First-principles data

crystal, symmetry, system, method, remark, E_vac − E_F [eV]
hexagonal Ga2Gd, "P6/mmm, hexagonal", "(11-20) slab, 8.4 Å thick film", PBEsol+SOC, -, 4.23
tetragonal In5NiPd4, "P4/mmm, tetragonal", "(1 0 1) slab, 12.6 Å thick film", DFT (r2SCAN), -, 4.41
orthorhombic Al3Cu2NiHfSc2, "Amm2, orthorhombic", "(0 1 0) slab, 12.0 Å thick film", hybrid DFT (HSE06), -, 3.58
Ni2AlP, P21/c, "(010) surface, 8.2 Å film", r2SCAN+rVV10, -, 4.77
tetragonal MnScGe, "P4/nmm, tetragonal", "(0 0 1) slab, 13.4 Å thick film", vdW-DF2, -, 2.67
IrB, -, "(11-20) film, thickness of about 14 Å, with substitution of the outermost Ir by Ni", DFT (r2SCAN), -, 5.18
cubic CuCo4Se8, "F-43m, cubic", "(0 0 1) slab, 4.9 Å thick film", r2SCAN+rVV10, -, 5.13
W8Ta2Ti, -, "(001) film, thickness ≈ 14 Å, indices referred to the ordered cell", DFT (PBEsol), -, 4.06
orthorhombic BiIn2Te, "Cmcm, orthorhombic", "(0 0 1) slab, 9.2 Å thick film", DFT (r2SCAN), -, 4.30
monoclinic PdIrSi2, "P21/m, monoclinic", "(0 1 0) slab, 5.3 Å thick film", DFT-LDA, -, 5.11
hexagonal Ir3Mn, "P-6m2, hexagonal", "(11-20) slab, 5.4 Å thick film", DFT (r2SCAN), doubtful, 4.72
tetragonal Ag2CaGe2, "I4/mmm, tetragonal", "(1 0 0) slab, 4.3 Å thick film", DFT (PBEsol), -, 3.96